r2SCAN+U gives Mn₂Sr₃O₅Cl₂ (I4/mmm, no. 139) a nearest-neighbour Mn–O distance of 1.92 Å, a nearest-neighbour Sr–O distance of 2.53 Å and a nearest-neighbour Mn–Cl distance of 2.93 Å. r2SCAN+rVV10 gives C₉H₁₁FN₂O₅ (P2₁, no. 4) a nearest-neighbour H–O distance of 0.98 Å, a nearest-neighbour H–N distance of 1.03 Å, a nearest-neighbour C–H distance of 1.08 Å, a nearest-neighbour C–O distance of 1.22 Å, a nearest-neighbour C–N distance of 1.36 Å and a nearest-neighbour C–F distance of 1.41 Å. r2SCAN+rVV10 gives Rb4AgAuBi2 (C2/m) a nearest-neighbour Au–Bi distance of 2.75 Å, a nearest-neighbour Ag–Bi distance of 2.76 Å and a nearest-neighbour Rb–Au distance of 3.71 Å. r2SCAN+rVV10 predicts that tetragonal SnK₂Cl₆ (P4/mnc, no. 128) has a nearest-neighbour Sn–Cl distance of 2.44 Å and a nearest-neighbour K–Cl distance of 3.25 Å. r2SCAN+U predicts that AlGaCoO₄ (P4₁22, no. 91) has a nearest-neighbour Al–O distance of 1.92 Å, a nearest-neighbour Co–O distance of 1.97 Å and a nearest-neighbour Ga–O distance of 1.99 Å. DFT-r2SCAN gives Ni₂Ca₃Ge₈ (Cmmm, no. 65) a nearest-neighbour Ni–Ge distance of 2.35 Å, a d_NN(Ge–Ge) of 2.44 Å and a nearest-neighbour Ca–Ge distance of 3.17 Å. r2SCAN+U predicts that Cu2NiO4 (C2/m) has a nearest-neighbour Cu–O distance of 1.82 Å and a nearest-neighbour Ni–O distance of 1.93 Å. DFT-r2SCAN gives Ag6ZnSn (Amm2) a nearest-neighbour Ag–Zn distance of 2.77 Å, a d_NN(Ag–Ag) of 2.85 Å and a nearest-neighbour Ag–Sn distance of 2.86 Å.